DFT results

Task: estimate the HSE06 hybrid DFT result for Os on Ti's site in tetragonal SrTiO3 (space group I4/mcm) (charge +1, spin 3/2, about C1 symmetry, nucleus: Os with 6 O at 1.93 to 1.96 Å, part of the defect and with the most spin) (remark: transition-metal guests' couplings missed their lab check; some of the distortion may be the host's own; the orbital term is left out, and may be large; the isotropic part lacks core polarization; in a test radical the isotropic part was over 25% off the all-electron value).
Answer: axial part b of the ¹⁸⁹Os hyperfine interaction (A∥ = a_iso + 2b) 0.14 MHz

Q: What does DD-PBE0 on HSE06 geometries give for Os at the Hf position in monoclinic HfO2 (space group P2_1/c) (charge +1, spin 3/2, about C1 symmetry, nucleus: Os with 6 O at 1.89 to 2.05 Å, part of the defect and with the most spin) (remark: transition-metal guests' couplings missed their lab check; the orbital term is left out, and may be large; the isotropic part lacks core polarization)?
A: The axial part b of the ¹⁸⁹Os hyperfine interaction (A∥ = a_iso + 2b) is 5.60 MHz.